Computed values

Formula & Case & Method & Remark & Result \\
\hline
cubic SrTiO$_{3}$ (Pm-3m) containing 2.1×10²¹ cm⁻³ substitutional Sb on Ti sites (12.5% site fraction) & neutral dopants on a regular lattice, r2SCAN cell of the dopant-free crystal, SOC off & HSE06 on r2SCAN geometries & not checked against measurements; forms that distort the whole host were lower & number of free electrons per dopant 1 \\
CH$_{4}$ on Al-terminated Ni$_{2}$Al$_{3}$(10$\bar{1}$1) & - & r2SCAN+rVV10//rev-vdW-DF2 & the same calculation in rev-vdW-DF2 missed its lab check & adsorption energy (negative if bound) -0.14 eV \\
amorphous oxide of In and Ga in the atomic ratio 1:2 & O atom (bonded to 3 In and 1 Ga at 2.10 to 2.28 Å), quenched structure 4, no defects & LAK on r2SCAN geometries & such values missed their lab check; a learned potential made the glass & quadrupole coupling C_Q of ¹⁷O 3.46 MHz \\
amorphous oxide of In and Zn in the atomic ratio 1:5 & Zn atom (with a share of the trapped electrons; neighbours O at 1.97, 2.03 and 2.10 Å; nearest metal Zn at 2.56 Å; 1.56 Å from the defect) at an O vacancy (charge 0; the missing O was bonded to 4 Zn; nearest metals Zn at 1.6 Å, Zn at 1.7 Å, Zn at 1.8 Å, Zn at 2.5 Å and In at 3.0 Å) & HSE06 on r2SCAN geometries & such values missed their lab check; a learned potential made the glass; it may ionize in a larger cell & quadrupole coupling C_Q of ⁶⁷Zn 14.1 MHz; field-gradient asymmetry η 0.74 \\